First-principles data

1. Zr$_2$(PO$_4$)$_2$(SO$_4$) (Pc, #7): HSE06 calculated E$_g$ (direct) 6.26 eV, bandgap calculated with spin–orbit coupling (SOC) 6.22 eV
2. Ba$_3$OSe$_2$ (C2/c, #15): HSE06 calculated E$_g$ (direct) 3.56 eV, bandgap calculated with spin–orbit coupling (SOC) 3.49 eV